{"compound": "clean AlN(10-10)", "system": "reaction Sc (adatom) + Al (top layer) → Sc (top layer) + Al (adatom) (incorporation of an adatom), 1.23 nm² cell", "method": "r2SCAN+rVV10", "remark": "not checked against measurements", "incorporation energy (negative if favourable) [eV]": -0.46}
{"compound": "S substituting for Ni at the coincidence interface of NiAl(110) with bcc Ta(110)", "system": "Γ = 1/0.70 atoms/nm², 2:3 interface supercell, twisted by 0°, Ta lattice strained 0.1% and 0.1%", "method": "DFT-r2SCAN", "remark": "not checked against measurements; an idealized interface, with no sites tried inside the Ta; the solute relaxes over 1 Å off that site", "segregation energy from a substitutional site in bulk NiAl (negative if bound) (most stable site) [eV]": -2.48}
{"compound": "gaseous Mo(CO)2(PF3)⁺", "system": "doublet, cation of: dicarbonyl(trifluorophosphine)molybdenum", "method": "PBE0-D3(BJ)//ωB97X-D3(BJ)", "electronic energy of the quartet relative to the doublet [eV]": 0.30}
{"compound": "interstitial H near the interface of HfO2/SiO2 on Si0.75Ge0.25(001) strained to Si", "system": "0.7 Å into the amorphous SiO2 from interface 4, the lower (001) face of Si0.75Ge0.25 against SiO2, bonded to 1 O at charge +1, bonded to 1 Si at charge -1, Fermi level at the VBM of Si0.75Ge0.25, against H2 molecules", "method": "DFT-r2SCAN", "remark": "one site in one model; the defect moves or rebonds away from this site; not checked against measurements", "formation energy (charge 0) [eV]": 1.29}
{"compound": "the aqueous equilibrium [Si(C6H6O7)(OH)2(H2O)] ⇌ [Si(C6H6O7)(OH)3]⁻ + H⁺", "system": "ligand, in any protonation state: citrate", "method": "ωB97M-V/SMD//B3LYP-D4 with 12 explicit outer waters", "remark": "this method missed its lab check; the method's mean absolute error on like measurements is 1.6 log units", "pKa at 25 °C": 5.0, "standard Gibbs energy of reaction at 25 °C [kJ/mol]": 28.3}
{"compound": "substrate-free 1L 2H-WS₂ with one B adatom", "method": "r2SCAN+rVV10", "remark": "such values missed their lab check", "transition level above valence band (+2/+1) [eV]": -0.55, "transition level below conduction band (+2/+1) [eV]": 2.52, "transition level relative to the vacuum level (+2/+1) [eV]": -6.50}
{"compound": "molybdenum (Mo)", "space_group": "No. 229", "system": "substitutional Ni", "method": "RPBE", "remark": "the same calculation in PBEsol missed its lab check", "relaxation volume [Å³]": -3.8, "slope of the formation energy with tensile biaxial strain in the (110) plane [meV/%]": 66, "slope of the formation energy with tensile strain under uniaxial stress along [100] [meV/%]": 30}
{"compound": "amorphous mixed oxide of indium, gallium and zinc in the atomic proportions 1:1:4", "system": "O atom (bonded to 1 Ga and 3 Zn at 1.85 to 2.05 Å), defect-free, melt-quenched sample 1", "method": "r2SCAN with semicore states", "remark": "such values missed their lab check; a learned potential made the glass", "quadrupole coupling C_Q of ¹⁷O [MHz]": -2.39}
{"compound": "P42/nmc-phase Hf₀.₅Zr₀.₅O₂ whose cation sites are 6.25% Ga and whose O sites are 1.56% vacant, the vacancies compensating the dopant", "system": "coherent with the (111) plane of the polar phase at +3% biaxial strain, in its own most stable orientation, one SQS supercell (Hf₁₅Zr₁₅Ga₂O₆₃)", "method": "r2SCAN+rVV10", "remark": "not checked against measurements; the tetragonal cell is distorted, and is tetragonal only on average", "mean optical permittivity": 4.78}
{"compound": "Eu-doped polar orthorhombic Hf₀.₅Zr₀.₅O₂ (Pca2₁) with Eu on 18.8% of cation sites and charge-compensating vacancies on 4.69% of O sites", "system": "unstressed, disorder represented by a single Hf₁₃Zr₁₃Eu₆O₆₁ quasirandom cell", "method": "DFT-PBEsol", "remark": "not checked against measurements; the polar phase is strongly distorted; a more distorted form of the stress-free polar phase is lower", "Hill bulk modulus [GPa]": 192, "Hill shear modulus [GPa]": 78}
{"compound": "Si₃N₄ on (001) silicon", "system": "N atom (bonded to 4 Si at 1.79 to 1.97 Å; 1.9 Å into the amorphous Si3N4 from the interface) in a stack", "method": "r2SCAN ΔSCF on HSE06 geometries", "remark": "atoms' shifts narrowly missed their lab check; one small model of the interface", "core-level N 1s binding-energy shift (relative to the mean line inside the amorphous Si3N4) [eV]": 1.31}
{"compound": "SiFN(CH₃)₂(ads) → SiN(CH₃)₂(ads) + F(ads) on Si-terminated NbSi₂(101̄2)", "method": "harmonic transition-state theory on rev-vdW-DF2", "remark": "this method missed its lab check on barriers", "log10 of the forward rate constant in s⁻¹ (200 °C)": 4.4, "log10 of the forward rate constant in s⁻¹ (300 °C)": 6.1, "log10 of the forward rate constant in s⁻¹ (400 °C)": 7.3, "log10 of the backward rate constant in s⁻¹ (300 °C, per site at unit coverages)": 5.2}